| Compound | Space group | Case | Functional | Remark | Result |
|---|---|---|---|---|---|
| Hf3Ti | Imm2 | - | PBEsol | doubtful: it includes the strain energy of another functional's geometry | mixing enthalpy (reference states: Hf and Ti, both in space group P63/mmc) 27.27 meV/atom |
| ReSTe | I-4m2, tetragonal | neutral hydrogen in an interstitial position (Hᵢ), 24-atom cell, μi = μi(pure element) | WC | doubtful: it includes the strain energy of another functional's geometry | defect formation energy 1.21 eV |
| CdZn3SO3 | Pm | Sb substituting for Cd, under +1.5% of biaxial strain in the (001) plane (on the ordered crystal's own axes), 1 in 4 | PBEsol | - | a-axis lattice constant 5.555 Å; lattice parameter b 3.516 Å; c-axis length 6.202 Å; doped-site bond distance d_avg, averaged over the 4 nearest neighbours 2.338 Å; change in average atomic volume 1.244 % |
| HfTiSi₄ | Amm2, orthorhombic | - | PET-OMAD-S (machine-learned potential) | - | shear modulus (VRH average) 94.47 GPa; aggregate Young's modulus Y (VRH) 229.1 GPa; polycrystalline Poisson's ratio ν (Hill average) 0.213; aggregate compressional wave velocity VP 6.416 km/s; transverse sound velocity vt of the polycrystalline aggregate 3.876 km/s; elastic-constant Debye temperature TD 518.4 K |
| YSc₂N₃ | C2/m, monoclinic | substitutional barium on the yttrium site (Ba_Y), 1/5 substitution | MACE-MPA-0 (machine-learned potential) | - | substitutional energy 5.99 eV |
| Pd₂Ni₃ | C2/m, monoclinic | - | PBEsol | - | N(E) within ~0.2 eV of EF 1.655 states/eV per atom; degree of spin polarisation around EF -80.28 %; largest local magnetic moment (spin contribution) 0.811 μB |
| CoFe | - | film, in (001) orientation,, approx. thickness: 8 Å, orientation: {110} (parent cubic basis), substitution: Ru for outermost Fe | PBE | - | magnetic moment 1.86 Bohr magnetons per atom |
| YInSc₃N₅ | Cm, monoclinic | - | r2SCAN | doubtful: it includes the strain energy of another functional's geometry | heat of formation -1.68 eV atom⁻¹ |
| Mg₂BrCl₃ | C2/m, monoclinic | two-dimensional crystal, 1L | r2SCAN+rVV10 | - | ionization potential (IP) 8.24 eV |
| Ge₃N₄ | I-43d, cubic | substitutional carbon on the nitrogen site (C_N), 1/16 substitution | PBE+D3(BJ) | - | cell spin magnetic moment 1 μB; largest local magnetic moment (spin contribution) 0.366 μB |
| SnGeSi₄(010) surface | Imm2, orthorhombic | film thickness: 8.1 Å, termination: H | PW91 | - | electron affinity 3.62 eV |
| Li₂IrGa | F-43m, cubic | - | r2SCAN | - | computed energy gap 0.00 eV |